{"formula": "gaseous SiH2(NMe2)2", "case": "name: bis(dimethylamino)silane", "xc": "binary-encounter-Bethe (BEB) theory on G0W0 levels//ωB97X-D3(BJ)", "remark": "not checked against measurements", "electron-impact ionization rate coefficient (Maxwellian electrons, kT = 2 eV) [m³/s]": 6.5e-16, "electron-impact ionization rate coefficient (Maxwellian electrons, kT = 3 eV) [m³/s]": 4.7e-15, "electron-impact ionization rate coefficient (Maxwellian electrons, kT = 5 eV) [m³/s]": 2.9e-14, "electron-impact ionization rate coefficient (Maxwellian electrons, kT = 10 eV) [m³/s]": 1.5e-13}
{"formula": "amorphous In-Ga oxide (In:Ga = 1:1)", "case": "In atom (neighbours O at 2.09, 2.11, 2.25 and 2.35 Å; H at 1.73 Å; nearest metal In at 3.15 Å; 1.73 Å from the defect) at an O vacancy with one H 2.5 Å away (charge -1; as H on metal; the missing O was bonded to 3 In; the metals nearest to the vacant site are In at 1.6 Å, In at 1.9 Å, In at 2.2 Å, Ga at 3.2 Å and In at 3.5 Å)", "xc": "r²SCAN", "remark": "such values missed their lab check, which had only other elements; a learned potential made the glass; metals trap two of the electrons, and in HSE06 such forms are almost never as stable as charge +1", "quadrupole coupling C_Q of ¹¹⁵In [MHz]": -442, "field-gradient asymmetry η": 0.60}
{"formula": "reaction TiCpCl3* → TiCl3* + (Cp)* on Si/Ti-terminated Ti5Si3(0001)", "xc": "rev-vdW-DF2", "remark": "this method missed its lab check; the program warned about an electronic state; it probably has a faster way to split; the saddle is mainly another motion than the bond's breaking", "activation barrier from the adsorbed reactant [eV]": 1.34, "energy of the transition state relative to the gas-phase reactant [eV]": -1.23}
{"formula": "4H-carborundum", "case": "complex of a scandium-for-silicon substitution and an interstitial fluorine atom, 4H polytype, charge -1, spin 1/2, on the quasi-cubic site of Si, about C1 symmetry, nucleus: Sc with 1 F at 2.11 Å and 4 C at 2.11 to 2.26 Å, part of the defect, 2.26 Å from the atom with the most spin", "xc": "r²SCAN on HSE06 geometries", "remark": "this charge is never the stable one", "net spin on the atom (in its Voronoi cell) [electrons]": 0.097}
{"formula": "In on P's site near the interface of Al2O3 on In-terminated InP(001)", "case": "7.8 Å into the InP from interface 2, the lower cation-terminated (001) face of InP against Al2O3, at a site bonded to 4 In", "xc": "TASK", "remark": "one site in one model; shallow levels aren't counted", "stable charge with the Fermi level at the VBM of InP [e]": 2, "stable charge with the Fermi level at the CBM of InP [e]": -2}
{"formula": "gaseous RhCp(vtms)(CO)⁻", "case": "doublet, anion of: carbonyl(cyclopentadienyl)(vinyltrimethylsilane)rhodium", "xc": "ωB97X-D3(BJ)", "zero-point energy [eV]": 6.678}
{"formula": "zinc-blende gallium(III) phosphide", "sg": "#216", "case": "complex of an oxygen-for-phosphorus substitution and a sulfur-for-phosphorus substitution, charge +1, spin 1/2, about Cs symmetry, nucleus: P with 4 Ga at 2.35 to 2.37 Å, 2.37 Å from the atom with the most spin, mean of 2 alike", "xc": "r²SCAN on HSE06 geometries", "remark": "this charge is never the stable one", "net spin on the atom (in its Voronoi cell) [electrons]": 0.082}
{"formula": "monoclinic zirconium oxide", "sg": "#14", "case": "iron-for-zirconium substitution, net spin moment: 4 μB for charge 0, 5 μB for charge -1", "xc": "DD-r²SCAN", "remark": "the spin is unsure; such values missed their lab check", "vertical emission energy if radiative (electron capture at charge 0) [eV]": 3.83, "vertical photoionization energy (electron release from charge -1) [eV]": 5.89}
{"formula": "the aqueous cleavage of the Sn-O bond of Sn(OH)3-OSi(OH)3 (a cluster model of a silicate of Sn) by HF2⁻", "case": "3 further explicit waters, etchant at 1 mol/L, a path on which the metal first binds the new group", "xc": "ωB97M-V/SMD//B3LYP-D4", "remark": "this method missed its lab check; includes the metal's uptake of water; the metal may hold too few waters; forms with a further bridge, which can be much lower, were left out", "electronic energy of the second transition state relative to the separated reactants (Sn-F forms and 2 H transfers) [kJ/mol]": -112.7, "electronic energy of the second intermediate relative to the separated reactants (with the bond whole and a new group other than water on the metal) [kJ/mol]": -165.2, "electronic energy of the third transition state relative to the separated reactants (Sn-O breaks) [kJ/mol]": -139.8}
{"formula": "HfCl₄···(CH₃)₂NNH₂ reactant complex on the gas-phase protonolysis pathway to Hf(CH₃N(CH₃)NH)Cl₃ + HCl", "case": "S = 0", "xc": "ωB97X-D3(BJ)", "H-Cl distance (bond that the reaction forms) [Å]": 2.82, "H-Cl Mayer bond order (bond that the reaction forms)": 0.00}
{"formula": "*PFO → *PO + *F over Rh(100)", "xc": "rev-vdW-DF2", "remark": "not checked against measurements", "reaction energy (each species adsorbed separately) [eV]": 0.06}
{"formula": "amorphous multicomponent oxide with In, Ga and Zn cations in a mole ratio of 10:1:1", "case": "O atom (bonded to 4 In at 2.12 to 2.27 Å), quenched sample no. 5, free of defects", "xc": "r²SCAN with semicore states", "remark": "such values missed their lab check; a learned potential made the glass; the sign means little, as η is near 1", "quadrupole coupling C_Q of ¹⁷O [MHz]": 3.16}
{"formula": "gas-phase dissociation Zr(vinyl)(NMe2)3 → Zr(vinyl)(NMe2)2 + NMe2", "xc": "ωB97M-V//ωB97X-D3(BJ)", "remark": "not checked against measurements", "bond dissociation energy at 0 K [eV]": 3.78}
{"formula": "bixbyite In₂O₃(111) with a bridging hydroxyl coverage of 3.4 OH/nm²", "case": "reaction O-GaEt2* + H2O → O-GaEt(OH)* + C2H6 (co-reactant's ligand exchange; following O-H* + GaEt3 → O-GaEt2* + C2H6; the grafted Ga is bonded to one O and one OH of the surface), periodic surface cell, 1.78 nm²", "xc": "transition-state theory on HSE06-D3(BJ)//r²SCAN+rVV10", "remark": "r2SCAN+rVV10 missed its lab check on barriers; a higher saddle may lie on the way; the barrier may be largely the molecule's release from another site", "log10 of the rate of crossing the barrier in s⁻¹ (from the gas at 1 Torr, per free site, 200 °C)": -1.2, "log10 of the rate of crossing the barrier in s⁻¹ (from the gas at 1 Torr, per free site, 300 °C)": -0.7, "log10 of the rate of crossing the barrier in s⁻¹ (from the gas at 1 Torr, per free site, 400 °C)": -0.3, "log10 of the rate constant of crossing the barrier in s⁻¹ (from the adsorbed state, 100 °C)": -3.6, "log10 of the rate constant of crossing the barrier in s⁻¹ (from the adsorbed state, 200 °C)": -0.1, "log10 of the rate constant of crossing the barrier in s⁻¹ (from the adsorbed state, 300 °C)": 2.2}
{"formula": "amorphous ZrO₂/amorphous SiO₂ heterostructure", "case": "O atom (bonded to 1 Si at 1.60 Å and 1 Zr at 2.00 Å with an angle of 102°; 2.3 Å from the defect's centre; 1.4 Å into the amorphous SiO2 from the interface) at interstitial H (charge -1; 2.5 Å into the amorphous SiO2 from the interface) in a stack", "xc": "r²SCAN ΔSCF on HSE06 geometries", "remark": "atoms' shifts narrowly missed their lab check; one small model of the interface; includes this model's interface dipole", "core-level O 1s binding-energy shift (relative to the mean line inside the amorphous ZrO2 without the defect) [eV]": -0.09}
{"formula": "Co substituting for Al at the coincidence interface of NiAl(110) with Si-terminated 3C-SiC(111)", "case": "one solute atom per 1.16 nm², matched at 10:14 surface cells, rotated by 10.9°, SiC strained by 1.4% and -0.6%", "xc": "r²SCAN", "remark": "this method missed its lab check; an idealized interface, with no sites tried inside the SiC", "Rice-Wang change in the work of separation per solute atom (negative if embrittling) (solute on the NiAl fracture surface) [eV]": 0.27, "change in the work of separation per area (solute on the NiAl fracture surface) [J/m²]": 0.04}
{"formula": "gaseous Y(NH2)3", "case": "name: triamidoyttrium", "xc": "G0W0@ωB97X-D3(BJ)//ωB97X-D3(BJ)", "remark": "not checked against measurements", "binding energy of occupied level 1 (counted from the highest, with levels of like energy grouped) [eV]": 8.7, "binding energy of occupied level 2 (counted from the highest, with levels of like energy grouped) [eV]": 9.0, "binding energy of occupied level 3 (counted from the highest, with levels of like energy grouped) [eV]": 11.5, "binding energy of occupied level 4 (counted from the highest, with levels of like energy grouped) [eV]": 12.3, "binding energy of occupied level 5 (counted from the highest, with levels of like energy grouped) [eV]": 15.2, "binding energy of occupied level 6 (counted from the highest, with levels of like energy grouped) [eV]": 24.8}
{"formula": "the gas-phase ligand exchange Ru(acac)2(CO)2 + BH3 → RuH(acac)(CO)2 + BH2OC(CH3)(CHC(CH3)(O))", "case": "acac: acetylacetonate", "xc": "PBE0-D3(BJ)//ωB97X-D3(BJ)", "remark": "not checked against measurements", "reaction enthalpy at 298 K [kJ/mol]": -131.1}
{"formula": "rutile germanium oxide", "sg": "#136", "case": "gallium-for-germanium substitution, q = 0, S = 1/2, approximate Cs symmetry", "xc": "PBEsol on HSE06 geometries", "net spin on all the Ga atoms [electrons]": 0.00, "net spin on all the Ge atoms [electrons]": -0.03, "net spin on all the O atoms [electrons]": 1.04}
{"formula": "gaseous SiCl2(NHtBu)", "case": "name: (tert-butylamido)dichlorosilicon", "xc": "binary-encounter-Bethe (BEB) theory on G0W0 levels//ωB97X-D3(BJ)", "remark": "not checked against measurements", "electron-impact ionization rate coefficient (Maxwellian electrons, kT = 2 eV) [m³/s]": 5.7e-16, "electron-impact ionization rate coefficient (Maxwellian electrons, kT = 3 eV) [m³/s]": 4.6e-15, "electron-impact ionization rate coefficient (Maxwellian electrons, kT = 5 eV) [m³/s]": 3.1e-14, "electron-impact ionization rate coefficient (Maxwellian electrons, kT = 10 eV) [m³/s]": 1.7e-13}
{"formula": "β-gallia", "case": "complex of an aluminum-for-gallium substitution and a lithium-for-gallium substitution, charge -2, on the Ga site with 6 O at 1.94 to 2.07 Å, atom: Al with 6 O at 1.80 to 2.09 Å, part of the defect", "xc": "PBEsol ΔSCF on r²SCAN geometries", "remark": "such values missed their lab check, which had only other elements", "core-level Al 2p binding-energy shift (relative to Al on Ga's site at charge 0) [eV]": -1.00}
{"formula": "gaseous O2CH", "case": "name: the neutral radical of the formato ligand", "xc": "G0W0@ωB97X-D3(BJ)//ωB97X-D3(BJ)", "remark": "not checked against measurements", "binding energy of occupied level 13 (counted from the highest, with levels of like energy grouped) [eV]": 33.2, "binding energy of occupied level 14 (counted from the highest, with levels of like energy grouped) [eV]": 34.4, "binding energy of occupied level 15 (counted from the highest, with levels of like energy grouped) [eV]": 35.4}
{"formula": "Ir(100) with adsorbed CHC(O)CCHCO", "xc": "optB88-vdW//rev-vdW-DF2", "remark": "the same calculation in rev-vdW-DF2 missed its lab check", "formation energy (against CH4(g), H2O(g) and H2(g)) [eV]": 5.24}
{"formula": "gaseous Ge(hmds)2⁻", "case": "doublet, anion of: bis(bis(trimethylsilyl)amido)germanium", "xc": "ωB97X-D3(BJ)", "Hirshfeld charge on the Ge atom [e]": 0.03, "Hirshfeld charge on each bis(trimethylsilyl)amido ligand [e]": -0.52, "Hirshfeld spin population on the Ge atom": 0.67, "lowest Hirshfeld spin population on one bis(trimethylsilyl)amido ligand": 0.15, "highest Hirshfeld spin population on one bis(trimethylsilyl)amido ligand": 0.18}
{"formula": "alpha-quartz silicon dioxide", "case": "complex of a sulfur-for-oxygen substitution and a tin-for-silicon substitution, charge -1, spin 1/2, about C1 symmetry, nucleus: O with 1 Si at 1.59 Å and 1 Sn at 2.01 Å, 2.01 Å from the atom with the most spin", "xc": "HSE06", "net p spin on the atom (in its PAW sphere) [electrons]": 0.120}
{"formula": "O-deficient site (V_O) with 2 F added, close to the a-La₂O₃/a-SiO₂ interface", "case": "z = 1.8 Å into amorphous La₂O₃, with z = 0 at interface 1", "xc": "r²SCAN", "remark": "one site in one model; shallow levels aren't counted; includes a wider rearrangement of the stack", "stable charge with the Fermi level at the VBM of amorphous La2O3 [e]": 2, "stable charge with the Fermi level at the CBM of amorphous La2O3 [e]": 0.00}
{"formula": "Ag segregant at the coincidence interface between Mo(110) and β-Si₃N₄(0001)", "case": "one solute per 1.05 nm² of interface, lattice-matched at 15:2 surface cells with a 19.5° twist, mismatch strain of 3.6% and 1.5% taken up by Si₃N₄", "xc": "r²SCAN", "remark": "not checked against measurements; an idealized interface, with no sites tried inside the Si3N4; the fracture surfaces are metastable", "free-surface segregation energy from a substitutional site in bulk Mo (negative if bound) (solute on the Mo fracture surface) [eV]": -1.92}
{"formula": "interstitial H in amorphous In-Ti oxide (In:Ti = 5:1)", "case": "charge +1, as a hydroxyl whose O is bonded to Ti at 1.98 Å, In at 2.07 Å, with the next O 1.99 Å from H", "xc": "r²SCAN", "remark": "a learned potential made the glass; this method's wavenumbers just missed their lab check", "harmonic O-H stretch wavenumber [cm-1]": 3472, "O-H bond length [Å]": 0.979, "Bader charge of H [e]": 0.63}
{"formula": "hydroxylated m-HfO₂(1̄11) surface with terminal OH, bridging OH and H₂O coverages of 2.3, 2.3 and 2.3 nm⁻²", "case": "surface O atom (bonded to 3 Hf, and to Ta of the adsorbate; 1.2 Å below the adsorbate-free surface's top heavy atom) beside the adsorbed product of the step O-H* + Ta(NMe2)5 → O-Ta(NMe2)4* + HNMe2, areal coverage of 0.76 per square nanometer", "xc": "r²SCAN+rVV10", "remark": "the product may have lower forms", "shortest bond length O-Hf [Å]": 2.21, "longest bond length O-Hf [Å]": 2.49, "bond length O-Ta (to the adsorbate) [Å]": 2.17}
{"formula": "carbon", "sg": "#227", "case": "complex of a carbon vacancy and an interstitial hydrogen atom, net spin moment: 2 μB for charge -1, 1 μB for charge -2", "xc": "HISS", "mass-weighted displacement ΔQ between the charge states (-1/-2) [amu^½ Å]": 0.38, "largest displacement of an atom between the charge states (-1/-2) [Å]": 0.07}
{"formula": "Y-doped wurtzite ZnO with Y on 4.17% of cation sites and charge-compensating vacancies on 2.08% of cation sites", "case": "single-domain, fully relaxed Zn₄₅Y₂O₄₈ supercell, one special quasi-random structure", "xc": "LDA", "remark": "not checked against measurements", "elastic constant C11 [GPa]": 199, "elastic constant C12 [GPa]": 123, "elastic constant C13 [GPa]": 110, "elastic constant C33 [GPa]": 222, "elastic constant C44 [GPa]": 36}
{"formula": "beta-Si3N4", "sg": "P63/m", "case": "vacancy of Si next to interstitial H, net spin 1 μB at charge 0 and 0 μB at charge -1", "xc": "HSE06", "transition level above valence band (0/-1) [eV]": 1.10, "transition level below conduction band (0/-1) [eV]": 4.67}